Simulation summary

When RbKCd2As2 (P-3m1) is calculated with HSE06, the V/N is 31.6 A^3/atom.
We ran r2SCAN on Sr3CaFePtO8 (Amm2) and found that its mean separation ⟨d⟩ between calcium and its 9 closest neighbors is 2.636 angstrom.
When a Ti dopant on a Sc site (Ti(Sc)) in Fr2RbScF6 (Fm-3m) (site fraction 1/4) is calculated with DD-r2SCANH (remark: doubtful), the calculated largest gap near E_F is 6.454 eV.
We ran HSE06 on a Se dopant on an As site (Se(As)) in Li3YAs2 (C2/m) (site fraction 1/8) and found that its calculated largest gap near E_F is 0.696 eV and its calculated E_gap (HOMO-LUMO) is 0.000 eV.
When the SrHN(001) surface (Cmcm) (slab thickness = 13.6 Å) is calculated with mBEEF, the ionization energy is 2.93 eV.
When the V3P(110) surface (I-4) (slab thickness = 13.1 Å) is calculated with PBEsol, the γ_surf is 2.44 J m⁻².
We ran GAM on YHfNi2Al4 (Amm2) and found that its N(E) within ~0.4 eV of E_F is 0.390 states/eV per atom.
When an In dopant on an Al site (In(Al)) in CoPtNi2Al4 (I4/mmm) (site fraction 1/16) is calculated with MGGAC, the N(E) within ~0.4 eV of E_F is 0.312 states/eV per atom, the spin polarisation near the Fermi level is -4.13 %, the total magnetization of the cell is 7.261 μB and the largest local spin magnetic moment μ_spin is 1.485 μB.
We ran r2SCAN-L on TaRu2In (P4/mmm) and found that its calculated E_gap (HOMO-LUMO) is 0.000 eV.
We ran optB88-vdW on a Cd dopant on a Mg site (Cd(Mg)) (next to 4 Ir, 4 Mg and 3 Si) in Mg3Ir2ZnSi2 (P3m1) (site fraction 1/12) (remark: doubtful: it includes the strain energy of another functional's geometry) and found that its substitution energy E_sub is 0.67 eV.
When the cubic Zr2C(001) surface (slab thickness = 9.3 Å) is calculated with HSE06 (remark: doubtful: it includes the strain energy of another functional's geometry), the γ_surf is 1.87 J m⁻².
When the (100) surface of BaAl2Ge2 (I4/mmm) (4.3 Å film) is calculated with PBEsol, the γ_surf is 0.93 J m⁻².
We ran r2SCAN on Ga substituting for B in Ba2SrB2O6 (R-3m) (1 in 8) and found that its lattice constant a is 5.594 angstrom, its unit-cell parameter c is 18.67 angstrom, its average bond length at the dopant site (3 nearest neighbors) is 1.752 angstrom and its relative change in volume per atom is 2.064 %.
We ran HSE06 on the BaBiS2F(101) surface (P4/nmm) (slab thickness = 11.8 Å) and found that its calculated minimum vertical band gap is 0.837 eV.
We ran HSE06 on Zr4NiCu (P4/mcc) and found that its N(E) within ~0.4 eV of E_F is 0.866 states/eV per atom.
We ran PBEsol on a neutral Co monovacancy (V(Co)) (14-fold site) in Ru2Co2PtAl5 (P4mm) (40-atom simulation cell) (remark: doubtful) and found that its total magnetization of the cell is 0.845 μB and its largest local spin magnetic moment μ_spin is 0.422 μB.
We ran PBEsol on AgMnBr3 (C2/m) and found that its largest local spin magnetic moment μ_spin is 4.472 μB.
We ran HSE06 on the Hf5C4N(010) surface (Immm) (slab thickness = 6.9 Å) (remark: doubtful) and found that its vacuum work function is 3.32 eV.
We ran HSE06 on a S dopant on an O site (S(O)) in MgGeO3 ilmenite (4.17% S doping) and found that its lattice constant a is 4.991 angstrom, its unit-cell parameter c is 13.97 angstrom, its average bond length at the dopant site (4 nearest neighbors) is 2.254 angstrom and its relative change in volume per atom is 3.872 %.
When a neutral Al vacancy (site 1 of 2) in dhcp Al (P63/mmc) (36-atom cell) is calculated with WC, the N(E) within ~0.4 eV of E_F is 0.380 states/eV per atom.
When the In2V2O7(110) surface (C2/m) (slab thickness = 10.3 Å) is calculated with r2SCAN, the largest local spin magnetic moment μ_spin is 0.000 μB.
We ran HISS on MgPdF4 (Cmmm) (remark: doubtful) and found that its calculated minimum vertical band gap is 2.395 eV.
When ZnHfO3 (Pnma) is calculated with r2SCAN, the electron effective mass m* is 0.37 m_e.
We ran HISS on the BaCdOS(11-20) surface (P6_3mc) (slab thickness = 4.2 Å) and found that its electron affinity is 1.68 eV.
We ran HSE06 on the (010) surface of Mg3SSe2 (Cc) (6.2 Å film) and found that its calculated band-gap energy is 3.69 eV.
When RbK2OCl (P4/mbm) is calculated with PBEsol, the hole effective mass (harmonic mean over directions) is 1.065 m_e, the shear modulus (VRH average) is 11.81 GPa, the VRH Young's modulus is 29.75 GPa, the stiffness matrix element C11 is 31.67 GPa, the stiffness matrix element C12 is 14.58 GPa and the stiffness matrix element C13 is 11.29 GPa.
We ran HSE06+D3(BJ) on a sheet of PdTeI2 (P21/m) (1 layer) and found that its calculated minimum vertical band gap is 0.931 eV.
When BaTiH4 (R-3m) is calculated with PBEsol, the N(E) within ~0.2 eV of E_F is 0.481 states/eV per atom.
When a slab cut parallel to the (010) plane of Sc3RhGaAl2Sn2 (film thickness ca. 12 Å, Miller–Bravais indices {10-10} in the hexagonal parent, Mg substitution at the outermost Sc positions) is calculated with r2SCAN, the vacuum work function is 3.91 eV.
We ran MS0 on a neutral P vacancy (site 1 of 6) in In5Ga3P6As2 (Pm) (32-atom cell, from the pure elements) (remark: doubtful: it includes the strain energy of another functional's geometry) and found that its E_f is 2.29 eV.
When a C dopant on a N site (C(N)) (next to 4 In and 2 Sc) in YSc4In3N8 (P2/m) (site fraction 1/16) is calculated with r2SCAN (remark: doubtful: the moment doesn't fit the electron count, so bands are partly filled on this k-mesh), the total magnetization of the cell is 0.830 μB and the largest local spin magnetic moment μ_spin is 0.320 μB.
We ran SevenNet-0+D3(BJ) (machine-learned potential) on a neutral Y monovacancy (V(Y)) in LiYF4 (I4_1/a) (24-atom supercell, referenced to the pure elements) (remark: doubtful: the cell, or its vacuum, may be too small for this result) and found that its E_f is 19.43 eV.